1. film of Fe(110) on BaO-terminated BaTiO$_{3}$(001): r²SCAN+rVV10 (remark: this method failed a lab check: a work of adhesion's change between two substrates) work of separation 0.65 J/m², work of adhesion (at most twice the metal's surface energy) 0.65 J/m², contact angle 140 degrees
2. film of CoAl(110) on Ti-terminated Ti$_{2}$AlC(0001): r²SCAN+rVV10 work of separation 4.74 J/m², work of adhesion (at most twice the metal's surface energy) 4.74 J/m², contact angle 39 degrees, spacing 2.28 Å
3. monolayer MoSSe stacked on monolayer HfSSe: HSE06 with r²SCAN's spin-orbit shift calculated lower sheet's gap 1.411 eV, calculated upper sheet's gap 1.938 eV
4. junction between Zn$_{0.6875}$Mg$_{0.3125}$Se$_{0.125}$Te$_{0.875}$ and Hg$_{0.125}$Cd$_{0.875}$S$_{0.75}$Se$_{0.25}$ on a (110) Cd$_{0.75}$Mg$_{0.25}$Se substrate: HSE06+SOC electron barrier from the first layer into the second -1.488 eV, hole barrier from the first layer into the second 0.790 eV, calculated first layer's gap 2.138 eV, calculated second layer's gap 1.439 eV
5. rhombohedral AlF$_{3}$(0001) with a L10 NbIr(101) overlayer: r²SCAN+rVV10 (remark: this method failed a lab check: work of separation) work of separation 1.66 J/m²
6. film of cubic MgS(100) on α-SrBr$_{2}$(001): r²SCAN+rVV10 with HSE06 band edges valence offset (film less substrate) 1.23 eV, conduction offset (film less substrate) -0.44 eV
7. orthorhombic PdP$_{2}$O$_{6}$(210) with a tetragonal Co$_{2}$B(101) overlayer: r²SCAN+rVV10 shortest distance across 1.46 Å, interface dipole -3.67 eV
8. film of Cr(110) on α-cristobalite-type SiO$_{2}$(001): r²SCAN+rVV10 with HSE06 band edges electron barrier 3.08 eV; vs expt.: Cr on SiO2 (amorphous): Schottky barrier for electrons 3.28 eV (film, SiO2 electron affinity taken as 0.9 eV, C-V)
9. cubic HfRu(100)/monoclinic Al$_{2}$O$_{3}$(100): r²SCAN+rVV10 with HSE06 band edges (remark: this method failed a lab check: a barrier's change between two metals on one substrate) electron barrier 1.30 eV, hole barrier 5.34 eV
10. tetragonal SnO$_{2}$(100) with a tetragonal Hf$_{2}$Ge(211) overlayer: r²SCAN+rVV10 (remark: this method failed a lab check: work of separation) work of separation 3.93 J/m²
11. C49-TiSi$_{2}$(131)/Si(111) interface with Ir substituted for Ti, areal density 1.3 × 10¹⁴ cm⁻²: r2SCAN meta-GGA (remark: another sort of site lies lower; an idealized interface; this method failed its lab check) energy relative to the main interface site (in place of Si, in the interior of Si) 2.14 eV, energy relative to the main interface site (in place of Si, in the first atomic layer of Si) -0.42 eV, energy relative to the main interface site (in place of Ti, in the first atomic layer of C49-TiSi2) 0.00 eV, energy relative to the main interface site (in place of Ti, in the interior of C49-TiSi2) 2.44 eV, energy relative to the main interface site (in place of Si, in the interior of C49-TiSi2) 1.45 eV
12. tetragonal Ba$_{4}$Sb$_{2}$O(001) with a cubic HfW$_{2}$(100) overlayer: r²SCAN+rVV10 (remark: this method failed a lab check: work of separation) work of separation 2.05 J/m²